Calculations on ordered Ge$_{0.75}$Si$_{0.25}$ [R3m] with DFT (PBE) yield a formation enthalpy of 0.02 eV/atom.
Calculations on Sr3PbF8 [Cmmm] with PET-MAD-S 1.6 (machine-learned potential) (remark: without LO-TO splitting) yield a top zone-centre optical mode of 342 cm^-1.
Calculations on InB7P8 [Pmm2] (at 1.5 GPa) with GFN1-xTB (tight binding) (remark: doubtful: it relaxed to a cell whose proportions differ from the given one's by over 8%) yield an electronic density of states near the Fermi level (within about 0.4 eV) of 0.103 states/eV per atom.
Calculations on CoAgAl$_2$ [P4/mmm] (on the lattice of CoCuAl2) with PET-OMat-S (machine-learned potential) yield a lowest optical-branch frequency at the BZ center (negative for an imaginary mode) of 138.0 cm^-1.
Calculations on bismuth triiodide [P-31m] with rev-vdW-DF2 yield a formation enthalpy of -0.80 eV/atom. Experiment gives BiI3 (trigonal, D0_5 type, R-3) a formation enthalpy of -150.6 kJ/mol (298.15 K).
Calculations on Al$_3$SbAs$_2$ [P3m1] (-3% biaxial strain in the (0001) plane) with PBEsol+D3 yield an E(ε) − E(0) of 20.75 meV/atom and an average in-plane stress (tensile positive) of -4.640 GPa.
With DFT (PBEsol), we obtain for HgInGaS$_4$ [Aem2] a cell volume per atom of 23.4 A^3/atom.
Calculations on Ge$_3$BrI$_5$ [P3m1] with DFT-LDA yield a bulk modulus B of 20 GPa.